{"formula": "Σ5(310) boundary of copper with its most spacious atomic site left vacant", "xc": "LDA (CP2K, on a learned potential's structure, f shell: True, transmission mesh ang: 130)", "grain boundary specific resistivity [fΩ m²]": 0.342}
{"formula": "(10-13) grain boundary of ruthenium whose interstitial holes 1 and 3 are both filled by O", "xc": "r²SCAN (CP2K, on a learned potential's structure, mesh ang: 28, transmission mesh ang: 260)", "grain boundary specific resistivity [fΩ m²]": 0.849}
{"formula": "Ru (10-13) grain boundary with C at interstitial site 1", "xc": "r²SCAN (CP2K, on a learned potential's structure, mesh ang: 28, transmission mesh ang: 130)", "grain boundary specific resistivity [fΩ m²]": 0.379}
{"formula": "Σ5(100) twist grain boundary in Cu with O at interstitial site 1", "xc": "LDA (CP2K, on a learned potential's structure)", "grain boundary specific resistivity [fΩ m²]": 0.466}
{"formula": "a (11-21) grain boundary in Ru", "xc": "r²SCAN (CP2K, on a learned potential's structure, mesh ang: 28, transmission mesh ang: 130)", "grain boundary specific resistivity [fΩ m²]": 0.414}
{"formula": "Σ11(332) molybdenum boundary with its compressed lattice site occupied by C solute", "xc": "r²SCAN (CP2K, on a learned potential's structure, mesh ang: 28, transmission mesh ang: 130)", "grain boundary specific resistivity [fΩ m²]": 0.786}
{"formula": "Σ19(331) grain boundary in Cu with substitutional S at the loose site", "xc": "LDA (SIESTA, on a learned potential's structure, single-ζ)", "grain boundary specific resistivity [fΩ m²]": 0.948}